{"compound": "substitutional fluorine impurity (F_O) in amorphous In-Ga-Zn-O of composition In:Ga:Zn = 10:1:1", "system": "on a threefold-coordinated O site with In neighbors at 2.07, 2.10 and 2.16 Å in the pristine host", "method": "DD-PBE0", "remark": "a learned potential made the glass; not checked against measurements; one site in one model", "Fermi level, counted upwards from the conduction band minimum, at which the ion takes two electrons and parts into a neutral O vacancy and a distant ion (charge +1) [eV]": 0.68}
{"compound": "wurtzite AlN", "space_group": "P63mc", "system": "Mg on Al's site next to Zn on Al's site, in its lowest form at each charge", "method": "r2SCAN", "remark": "the spin is unsure; not checked against measurements", "relaxation volume (charge +1, Fermi level at the valence band top) [Å³]": 8.4, "relaxation volume (charge +1, Fermi level at the conduction band bottom) [Å³]": 15.1, "slope of the formation energy with tensile biaxial strain in the (001) plane (charge +1, Fermi level at the valence band top) [meV/%]": -135, "slope of the formation energy with tensile strain under uniaxial stress along [100] (charge +1, Fermi level at the valence band top, minimum over orientations) [meV/%]": -54, "slope of the formation energy with tensile strain under uniaxial stress along [100] (charge +1, Fermi level at the valence band top, maximum over orientations) [meV/%]": -35}
{"compound": "interstitial H near the interface of nitrided SiO2 on 4H-SiC(11-20)", "system": "1.4 Å into the amorphous SiO2 from interface 1, bonded to 1 N at charge +1, bonded to 1 Si at charge -1, Fermi level at the VBM of 4H-SiC, against H2 molecules", "method": "HISS", "remark": "one site in one model; the H stays a proton, with its electrons on the stack's own atoms; not checked against measurements", "formation energy (charge 0) [eV]": 2.09}
{"compound": "surface reaction CHCHCHCC_ads → CCHCHCC_ads + H_ads on single-crystal Ir(100)", "method": "RPBE//rev-vdW-DF2", "activation barrier from the adsorbed reactant [eV]": 1.08}
{"compound": "Bi-for-W substitution in amorphous W39Si23N38", "system": "averaged over sites", "method": "RPBE on r2SCAN geometries", "remark": "not checked against measurements; a learned potential made the glass", "substitution energy (against bulk Bi and bulk W) [eV]": 2.59}
{"compound": "wet-etch step in which HCl(aq) cleaves the Ga-O bond of Ga(OH)2(H2O)-OZn(OH)(H2O)2 (a cluster standing in for IGZO, ITO or another oxide of In, Ga, Zn or Sn)", "system": "microsolvated by 3 additional H2O, c(preassociated etchant) = 1 mol/L, entering ligand first adds to the metal center", "method": "ωB97M-V/C-PCM//B3LYP-D4", "remark": "this method missed its lab check; the change with temperature is unreliable; the metal has fewer neighbors than in many solids, so may react far more easily than its film; the metal may hold too few waters; ωB97M-V's barriers on metals are below measured ones; forms with a further bridge, which can be much lower, were left out", "log10 of the Eyring rate per bond in s⁻¹ (80 °C, 1 mol/L of preassociated etchant)": 4.5}
{"compound": "iridium oxide IrO2", "space_group": "P4_2/mnm", "system": "Ir-site Au", "method": "r2SCAN", "remark": "not checked against measurements", "solution energy (against bulk Au and bulk Ir) [eV]": 3.68}
{"compound": "second transition state in the aqueous cleavage of the Si-C bond of SiF3-CH2CH2SiH3 (a cluster model of SiC or SiCO) by HF2⁻", "system": "3 further explicit waters, etchant at 1 mol/L, associative path; at this point: Si-F forms and H transfer", "method": "ωB97M-V/SMD//B3LYP-D4", "Si-C Wiberg bond order (bond to the leaving group)": 0.71, "intrinsic atomic orbital charge on the central Si [e]": 1.91, "intrinsic atomic orbital charge on the leaving C [e]": -0.73, "Si-F Wiberg bond order (forming bond)": 0.21}
{"compound": "O interstitial near the amorphous HfO2/amorphous InGaZn4O7 interface", "system": "layer: amorphous HfO2, distance from interface 1: 2.4 Å, bonded atoms: 3 Hf + 1 O (charge +2), 4 Hf (charge -2)", "method": "TASK", "remark": "one site in one model; a metastable level in HSE06; the glass itself may hold the carrier; includes a wider rearrangement of the stack; the defect moves or rebonds away from this site; not converged with the cell's size; the same calculation in HSE06 missed its lab check", "transition level above valence band of amorphous InGaZn4O7 (-1/-2) [eV]": 0.34}
{"compound": "thermal ALD MoSi2 from MoOCl4 + SiH3CH3 (in that order) on Mo/Si-terminated tetragonal MoSi2(110)", "system": "doses: 10 Pa for 2 s then 100 Pa for 10 s, with 5 s purges", "method": "a mean-field microkinetic model on rev-vdW-DF2 (worse than guessing on published processes)", "remark": "this model missed its lab check; some by-products' volatility is assumed; no growth of MoSi2, with solid SiO2 favoured; that may be false, as this functional puts deposition too far uphill; the amount may depend on the film's assumed reach", "net Mo growth per cycle (300 °C) [atoms/nm²]": 0.00, "net Si growth per cycle (300 °C) [atoms/nm²]": -0.043}
{"compound": "monoclinic HfO2", "space_group": "P21/c", "system": "Ti on Hf's site next to interstitial H, net spin 1 μB at charge 0 and 0 μB at charge -1, in a metastable form at charge 0", "method": "DD-r2SCAN + one-dimensional multiphonon theory with HSE06 coupling", "remark": "one charge is never the lowest (negative U); a lower electronic state was found; one vibration describes it poorly; such values missed their lab check badly, and real capture can be far faster", "direct multiphonon capture cross-section at 300 K (electron capture at charge 0) [cm²]": 1.1e-23}
{"compound": "an O vacancy with added H near the interface of amorphous La2O3 on amorphous SiO2", "system": "0.5 Å into the amorphous La2O3 from interface 1", "method": "HISS", "remark": "one site in one model; not checked against measurements", "passivation reaction energy (negative if exothermic) exchanging atoms with H2 molecules (Fermi level at mid-gap of amorphous La2O3) [eV]": -1.65}